compound	symmetry	system	method	remark	G<sub>ball</sub>/W (ΔE<sub>F</sub> = -0.2 eV) [G₀/nm]	G<sub>ball</sub>/W (ΔE<sub>F</sub> = -0.1 eV) [G₀/nm]	G<sub>ball</sub>/W (ΔE<sub>F</sub> = +0.1 eV) [G₀/nm]	G<sub>ball</sub>/W (ΔE<sub>F</sub> = +0.2 eV) [G₀/nm]
tantalum phosphide	No. 109	freestanding 1.14 nm thick membrane with (001) surface orientation, made, non-symmetric slab, 8 layers of atoms, tantalum-terminated upper face decorated with ordered nitrogen adatoms (9 nm⁻²), at 300 K, current parallel to the less resistive <100> axis in the film plane	PBEsol + non-self-consistent spin-orbit coupling on rescaled r2SCAN geometries	not checked against measurements	8.34	7.82	4.51	4.18